Crystal  Functional  Binding energy per unit area [meV Å⁻²]  Interlayer distance [angstrom]  Interlayer dipole step [eV]
1L-MoS$_2$/1L-GaS  r2SCAN+rVV10  15.0  3.47  0.0575
1L-CaI$_2$/1L-MoS$_2$  r2SCAN+rVV10  11.5  3.59  -0.0919